Computed values

Q: What does PBE+D3 give for Li substituting for Cd in CdZnTe2 (P3m1) (under -0.5% of biaxial strain in the (0001) plane, 11.1% Li) (remark: doubtful)?
A: The total spin moment per cell is 0.001 Bohr magnetons and the largest single-site spin moment (m_max) is 0.000 Bohr magnetons.